Crystal; Space group; Case; Theory; Remark; Result
transition state for gas-phase ligand exchange between Co(CH₂CHCH₂)(CO)₃ and TiCl₄ to give CoCl(CO)₃ and Ti(CH₂CHCH₂)Cl₃; -; singlet path, step 1 of 2; ωB97X-D3(BJ); -; "r(Ti–C) for the bond made in the reaction 3.38 Å; Mayer bond order (MBO) of the Ti–C bond created during the reaction 0.10"
In on Si's site near the interface of amorphous SiO2 on amorphous InGaZnO4; -; 0.2 Å into the amorphous SiO2 from interface 1, at a site bonded to 4 O; HSE06 hybrid DFT; "one site in one model; this method missed its lab check"; "thermodynamic transition level ε(0/-1) relative to the valence band maximum of amorphous InGaZnO₄ 1.12 eV; E_CBM(a-InGaZnO₄) − ε(0/-1) 1.51 eV; thermodynamic transition level ε(0/-1) relative to the valence band maximum of amorphous SiO₂ 1.51 eV; E_CBM(a-SiO₂) − ε(0/-1) 5.96 eV"
monoclinic hafnium oxide; #14; W_Hf-Ba_Hf associate, charge -2, spin 1, about C1 symmetry, nucleus: O with 1 W at 1.97 Å, 1 Hf at 2.01 Å and 1 Ba at 2.56 Å, 1.97 Å from the atom with the most spin; HSE06 hybrid DFT; -; "oxygen-17 hyperfine interaction tensor eigenvalue closest to zero 1.88 MHz; ¹⁷O principal hyperfine coupling constant (middle by magnitude) -4.72 MHz; largest-magnitude principal value of the ¹⁷O hyperfine tensor 5.76 MHz; core-polarization contribution to the ¹⁷O isotropic hyperfine coupling constant 1.77 MHz"
polar orthorhombic (Pca21) HfO₂ with Gd on 6.25% of the cation sites and compensating vacancies on 1.56% of the O sites; -; clamped to the polar phase's (111) plane at -2% biaxial strain, in its own lowest orientation, one quasi-random Hf30Gd2O63 cell; r2SCAN+rVV10; -; "unit-cell volume per cation site 32.85 Å^3; σ_in-plane, mean (+ tensile, − compressive) -8.1 GPa"
amorphous indium-zinc oxide (1:2 In:Zn); -; "O atom (bonded to 1 In and 3 Zn; to 4 Zn without the defect; 2.26 Å from the defect) at an O vacancy (charge +2; the missing O was bonded to 2 In and 1 Zn; nearest metals In at 2.1 Å, Zn at 2.2 Å, In at 2.3 Å, Zn at 2.6 Å and Zn at 3.2 Å)"; r2SCAN meta-GGA; "such values missed their lab check; a learned potential made the glass"; "nuclear quadrupole coupling constant C_Q of ¹⁷O -2.20 MHz; quadrupolar asymmetry 0.71"
rutile tin dioxide; #136; Tc_Sn defect, net spin 1 μB at charge +2 and 2 μB at charge +1; DD-r2SCAN; such values missed their lab check; full width at half maximum of the emission band at 0 K for electron capture at charge +2 0.51 eV
vacant O site near the interface of SiO₂ on 4H-SiC (0001) and (000-1); -; 3.5 Å into the amorphous SiO2 from interface 1, the Si face, (0001), of 4H-SiC against SiO2, total charge 0, reaction: Si-Si + HF → Si-F + H-Si; r2SCAN + harmonic transition-state theory; "one path at one site in one model; only one step of a longer route, starting from an intermediate; only H's modes are counted; no tunnelling; not checked against measurements"; "forward H/D kinetic isotope effect at 125 °C 3.1; forward H/D kinetic isotope effect at 400 °C 2.0; deuterium kinetic isotope effect (k_H/k_D) for the backward reaction at 125 °C 2.9; deuterium kinetic isotope effect (k_H/k_D) for the backward reaction at 400 °C 2.0"
In-Ga-Zn oxide (amorphous, 1:3:6 metal atomic ratio); -; "Zn atom (bonded to 3 O; to 4 O without the defect; 2.01 Å from the defect) at an O vacancy holding one H (charge -1; as H on metal; the missing O was bonded to 1 Ga and 3 Zn; nearest metals Zn at 1.5 Å, Ga at 1.7 Å, Zn at 2.0 Å, Zn at 2.3 Å and Ga at 3.4 Å)"; LAK on r2SCAN geometries; "such values missed their lab check; a learned potential made the glass; metals trap two of the electrons, and in HSE06 such forms are almost never as stable as charge +1"; ⁶⁷Zn C_Q -16.7 MHz